DFT results

At the LAK level, CdMo6Se8 (R-3) (r2SCAN structure) shows a mean Fermi velocity vF of 1.55 ×10⁵ m/s. At the LC-ωPBE-D3(BJ)/SMD//B3LYP-D4 level, Si–O scission in Si(OH)3-OH by HF(aq) (no further explicit waters, etchant at 1 mol/L, associative path) (remark: this method missed its lab check) shows a ΔG‡ at 25 °C (maximum rise in G from the reactants or any prior minimum) of 96.1 kJ/mol and a log10 of the Eyring rate constant per bond (s⁻¹) at 25 °C and 1 M etchant of -4.0.